First-principles data

HgZn(AsO4)(OH) (Pnma); r2SCAN meta-GGA; B0 75 GPa
Rh4AgIn5 (P4/mmm); r2SCAN meta-GGA; average QTAIM charge of Rh -0.70 e; average QTAIM charge of Ag -0.32 e; average QTAIM charge of In 0.62 e
MgCoMn3O8 (C2/m); r2SCAN+U; dNN(Co–O) 1.89 Å; dNN(Mn–O) 1.90 Å; dNN(Mg–O) 2.02 Å
NiGaCrO4 (P4122); r2SCAN+U; dNN(Ga–O) 1.85 Å; dNN(Cr–O) 1.98 Å; dNN(Ni–O) 2.04 Å
La3ScSe6 (Pnnm); r2SCAN+rVV10; mean La Bader volume 21.4 Å3; mean Sc Bader volume 10.9 Å3; mean Se Bader volume 31.4 Å3
RbTlPuF6 (P-31c); r2SCAN meta-GGA; site-projected magnetic moment of Pu 3.51 Bohr magnetons
Zr5Sb (Cmmm); r2SCAN meta-GGA; shear modulus G 33.5 GPa; tensile modulus 90.5 GPa; transverse contraction ratio 0.35; density ρ 7.06 g/cm3; bulk modulus of elasticity 99.8 GPa; universal anisotropy index A^U 4.4
Nb3V8In (P3m1); r2SCAN meta-GGA; Vzz(In) 1.24 ×10²¹ V/m²; η of the EFG at In 0.00; modulus of the indium nuclear quadrupole coupling e²Qq/h 23.2 MHz; highest In NQR frequency 3.87 MHz
RbV3O8 (P21/m); r2SCAN meta-GGA; elastic modulus c44 3.6 GPa; elastic modulus c55 12.8 GPa; elastic modulus c66 43.6 GPa; elastic modulus c15 7.4 GPa; elastic modulus c25 5.9 GPa; elastic modulus c35 6.2 GPa
Ag2CoPdF6 (P-1); r2SCAN+U; E_hull 21 meV atom⁻¹; density ρ 6.21 g/cm3
CuRuO4 (I41/a); r2SCAN+U+rVV10; volume 11.4 Å³ per atom
KScGeCl6 (P-31c); r2SCAN+rVV10; number of electrons in occupied 3p states per K atom 6.0; VBM-referenced center of mass of the occupied K 3p partial DOS -12.04 eV; number of electrons in occupied 3d states per Sc atom 1.5; number of electrons in occupied 4s states per Ge atom 2.0; VBM-referenced center of mass of the occupied Ge 4s partial DOS -5.30 eV; number of electrons in occupied 4p states per Ge atom 1.5